{"formula": "Ag₅PS₄Cl₂", "sg": "Amm2, No. 38", "case": "Sb_S center (4-fold site), substituted fraction x = 1/12", "xc": "r²SCAN", "remark": "doubtful: it includes the strain energy of another functional's geometry", "energy of substitution [eV]": 1.7}
{"formula": "As2Se3", "case": "I substituting for Se (site 1 of 3) in a sheet, 16.7% I", "xc": "LDA", "calculated E_gap (HOMO-LUMO) [eV]": 0.000}
{"formula": "CsGeBr₂Cl(010) surface", "sg": "Cm, No. 8", "case": "slab thickness = 12.0 Å", "xc": "HSE06@PBE", "calculated minimum direct band gap [eV]": 3.465}
{"formula": "zirconium(IV) telluride (ZrTe₂)", "sg": "P3̄m1, No. 164", "case": "2D sheet, 1L", "xc": "LDA", "WF [eV]": 5.1}
{"formula": "Na₄O₁₂I₃Br", "sg": "R3, No. 146", "xc": "MACE-MPA-0 (machine-learned potential)", "K_0 [GPa]": 21}
{"formula": "SbFeO₃", "sg": "R3c, No. 161", "case": "Zn_Sb center, substituted fraction x = 1/6", "xc": "PBEsol", "remark": "doubtful", "total spin moment m_s of the cell [μB]": 0.123, "largest atomic spin magnetic moment [μB]": 3.682}
{"formula": "TaRuCoAl", "sg": "P4mm, No. 99", "xc": "PBE", "calculated VBM–CBM gap [eV]": 0.0}
{"formula": "VSn2S3Se3", "sg": "Cm", "xc": "LDA", "remark": "doubtful", "E_f [eV atom⁻¹]": -0.5}
{"formula": "BiSbSeTe₂", "sg": "R3m, No. 160", "case": "2D sheet, 2-layer-thick film", "xc": "RPBE+D3", "remark": "doubtful", "conduction band minimum below the vacuum level [eV]": 4.3}
{"formula": "MgZn2S2Se", "sg": "P3m1", "case": "(11-20) surface, 7.9 Å film", "xc": "HSE06@PBE", "calculated VBM–CBM gap [eV]": 3.5}
{"formula": "Ge4S3Se5", "sg": "C2", "case": "(100) surface, 5.1 Å film", "xc": "PBE", "ionization potential [eV]": 5.7}
{"formula": "tetradymite-type Bi₂Se₂Te", "case": "2D sheet, 1L", "xc": "PBE+D3(BJ)", "E_f [eV atom⁻¹]": -0.2}
{"formula": "CdSbSe₃", "case": "V_Se⁰ center in a sheet, 30-atom supercell", "xc": "SCAN", "remark": "doubtful", "ionization potential [eV]": 5.9}
{"formula": "Mo₃ReS₇Te", "sg": "P3m1, No. 156", "case": "V_S⁰ center (site 6 of 7), 36-atom supercell, elemental reference states", "xc": "r²SCAN+D3(BJ)", "formation energy [eV]": 3.3}
{"formula": "bismuth antimonide (BiSb)", "sg": "R3m, No. 160", "case": "Sb_Bi⁰ center, 32-site supercell, μ_Bi at the Bi-rich limit", "xc": "r²SCAN", "remark": "doubtful: it includes the strain energy of another functional's geometry", "formation energy [eV]": 0.0}
{"formula": "ordered CdSe₀.₅Te₀.₅(112̄0) surface", "sg": "P3m1, No. 156", "case": "slab thickness = 4.4 Å", "xc": "LDA", "ionization potential [eV]": 5.9}